- monoclinic Al2Ga3N3As2 in C2, No. 5, (001) in-plane biaxial strain of +3%: DFT-PBEsol strain energy Es 16.71 meV per atom, mean in-plane stress σ∥ (positive = tensile) 5.962 GPa
- Ta5V3N8 in Amm2: DFT-HSE06 average volume per atom 9.8 Å³/atom
- monoclinic neptunium disilicide in C2/c, No. 15, (001) in-plane biaxial strain of +3%: DFT-r2SCAN electronic density of states near the Fermi level (within about 0.4 eV) 0.713 states/eV per atom, largest local spin magnetic moment μ_spin 3.727 μ_B
- tetragonal Ir5CoAl4 in P4/mmm, No. 123: BEEF-vdW calculated band gap Eg 0.00 eV
- Eu3MgPt4 in P4/mmm: DFT-PBEsol spin polarization around the Fermi energy 92.45 %, largest local spin magnetic moment μ_spin 6.652 μ_B
- TlMnF3 in Pm-3m, +1% uniaxial strain along [001]: mBJ (remark: doubtful) average electron effective mass 0.53 m_0
- cubic ytterbium arsenide in Fm-3m, No. 225: DFT (LDA) (remark: without LO-TO splitting) highest optical phonon frequency at Γ 179 cm-1
- Ti4AlN3 in P63/mmc: DFT-r2SCAN length of lattice vector a 2.985 Å, lattice parameter c 23.41 Å, crystallographic density Dx 4.788 g/cm3, average nearest-neighbor distance 2.182 Å; vs measured: a = 2.99, c = 23.37 Å, density = 4.76 g/cm³ (theoretical density from lattice parameters)
- tetragonal CaTl2Bi2 in I4/mmm, No. 139: r2SCAN-L (remark: doubtful: it includes the strain energy of another functional's geometry) total energy with respect to the P63/mmc structure -27.14 meV per atom
- monoclinic TaMoRu2Ni2Si6 in Cm, No. 8, +3% axial strain along [001] at fixed cross-section: PET-OMAD-S (machine-learned potential) strain energy Es 8.901 meV per atom, uniaxial stress (+ tensile, − compressive) 6.378 GPa
- orthorhombic YCd4 in Pmma, No. 51: DFT-HSE06 formation enthalpy -0.25 eV/atom
- monoclinic AuAgGe4P4 in P2/c, No. 13: optPBE-vdW (remark: doubtful: it includes the strain energy of another functional's geometry) formation enthalpy 0.19 eV/atom
- trigonal MgAl2GeO6 in P-3m1, No. 164, (0001) in-plane biaxial strain of -2.4%: r2SCANh calculated direct band gap 2.128 eV
- orthorhombic CIP in Pmmn, No. 59: rev-vdW-DF2 average volume per atom 31.5 Å³/atom
- orthorhombic Gd2NiZn3 in Pmm2, No. 25: DFT-r2SCAN total magnetic moment per atom 2.52 Bohr magnetons per atom
- tetragonal GeSiO4 in I4_1md, No. 109, +3% equibiaxial strain in (001), other strain components zero: DFT-HSE06 calculated band gap Eg 4.65 eV
- orthorhombic TaW2Sn in Ama2, No. 40: vdW-DF-cx electronic density of states near the Fermi level (within about 0.2 eV) 0.460 states/eV per atom
- TaPtSi in Pnma, -0.75% biaxial strain in the (001) plane: HSE12 electronic density of states near the Fermi level (within about 0.4 eV) 0.363 states/eV per atom, strain energy Es 1.810 meV per atom, mean in-plane stress σ∥ (positive = tensile) -2.569 GPa
- Re3Pt in Pm-3m, on the lattice of Mn3Pt: WC electronic density of states near the Fermi level (within about 0.2 eV) 0.726 states/eV per atom, average Fermi velocity 5.988 10⁵ m/s
- monoclinic Hg4Se3S in Cc, No. 9: HSE06+D3(BJ) (remark: doubtful: the cells may differ in a second way, such as a distortion that only some of them made, so their differences needn't come from the stated change) reflectivity at 589 nm 27.17 %
- monoclinic SrCaMn8As4 in P2/m, No. 10: r2SCAN+rVV10 (remark: doubtful: the cells may be in different spin or electronic states, so their differences needn't come from the stated change) total magnetic moment per atom 1.83 Bohr magnetons per atom
- Li8SnSiO8 in Amm2: DD-RSH-CAM calculated direct band gap 7.502 eV
- cubic W4NiGaS8 in F-43m, No. 216: DFT-r2SCAN bulk elastic modulus 140 GPa
- monoclinic Ag2Li2TiS4 in Cm, No. 8: MS-B86bl average electron effective mass 1.36 m_0